Calculated properties

With r2SCAN+U shifted to the HSE06 gap, we obtain for CsNiPdF5 in Imma, orthorhombic a refractive index na at 589 nm of 1.63, a refractive index along the b axis at 589 nm of 1.68 and a n (E ∥ c, λ = 589 nm) of 1.68.

Calculations on matsubaraite (Sr4Ti5Si4O22) in C2/m, monoclinic with r2SCAN shifted to the HSE06 gap yield a RI at 589 nm (vibration direction 46° from a) of 1.94, a refractive index at 589 nm at 22° to the c axis of 1.98 and a refractive index along the b axis at 589 nm of 2.06.

With r2SCAN+rVV10 shifted to the HSE06 gap, we obtain for palladium disulfide in P2_1/c, monoclinic a refractive index at 589 nm normal to the bc plane of 2.80, a n (E ∥ c, λ = 589 nm) of 4.26 and a refractive index along the b axis at 589 nm of 4.63.

Calculations on Rb2Ca2BiAs in P4mm, tetragonal with r2SCAN+rVV10 shifted to the HSE06 gap yield an ordinary refractive index at 589 nm of 2.98 and a n (E ∥ c, λ = 589 nm) of 3.08.

Calculations on CaPbTeO6 in P312, trigonal with r2SCAN shifted to the HSE06 gap yield an ordinary refractive index at 589 nm of 2.01 and a n (E ∥ c, λ = 589 nm) of 1.90.

Calculations on Sr2(SeO4)F2 in C2/c, monoclinic with r2SCAN shifted to the HSE06 gap yield a n (E ∥ c, λ = 589 nm) of 1.65, a refractive index along the b axis at 589 nm of 1.66 and a refractive index at 589 nm normal to the bc plane of 1.68.

Calculations on Na3Ce2AcTe6 in C2/m, monoclinic with r2SCAN+rVV10 shifted to the HSE06 gap yield a refractive index n for 589 nm light polarised normal to (001) of 2.42, a refractive index along the b axis at 589 nm of 2.55 and a refractive index na at 589 nm of 2.55.

Calculations on Mg14ZnFeO16 in Pmmm with r2SCAN+U shifted to the HSE06 gap yield a refractive index na at 589 nm of 1.79, a refractive index along the b axis at 589 nm of 1.79 and a n (E ∥ c, λ = 589 nm) of 1.78.

Calculations on Sr2MgSnS5 in Cmc2_1, orthorhombic with r2SCAN shifted to the HSE06 gap yield a refractive index na at 589 nm of 2.48, a refractive index along the b axis at 589 nm of 2.37 and a n (E ∥ c, λ = 589 nm) of 2.52.

Calculations on Li2UO3 in Cmmm, orthorhombic with r2SCAN+U shifted to the HSE06 gap yield a refractive index na at 589 nm of 1.98, a refractive index along the b axis at 589 nm of 1.89 and a n (E ∥ c, λ = 589 nm) of 2.15.

Calculations on monoclinic cerium tantalate in P2_1/c, monoclinic with r2SCAN+U shifted to the HSE06 gap yield a RI at 589 nm (vibration direction 24° from a) of 2.09, a refractive index along the b axis at 589 nm of 2.14 and a refractive index at 589 nm at 35° to the c axis of 2.15.

With r2SCAN+rVV10 shifted to the HSE06 gap, we obtain for C8N4S3 in P2_1/c, monoclinic a refractive index at 589 nm at 56° to the c axis of 1.73, a RI at 589 nm (vibration direction 22° from a) of 2.41 and a refractive index along the b axis at 589 nm of 2.42.